DFT results

- BiLaSb (Cmce, no. 64): r2SCAN+rVV10 intermediate principal plasma energy normalized to the largest 0.85, α<sub>sol</sub> (flat surface) 45 %, light transmittance τ<sub>v</sub> of a layer of thickness 10 nm under daylight illumination 35 %, −Re(ε)/Im(ε) at a wavelength of 633 nm 0.00, reflectivity at 633 nm 46 %, absolute reflectance anisotropy between polarizations at 633 nm 13 points